{"formula": "monoclinic Co2I3Cl", "sg": "C2, monoclinic", "xc": "r2SCAN+rVV10", "ΔEf [eV/atom]": -0.44}